W<sub>3</sub>CaO<sub>9</sub> (P2<sub>1</sub>/m) was studied in r2SCAN+U, where its plasma frequency equals 2.30 eV, its rms Fermi velocity equals 4.92 ×10⁵ m/s, its resistivity times mean free path equals 51.6 ×10⁻¹⁶ Ω m², its lowest plasma frequency equals 0.62 eV, its highest plasma frequency equals 3.70 eV and its resistivity times mean free path along best axis equals 23.4 ×10⁻¹⁶ Ω m².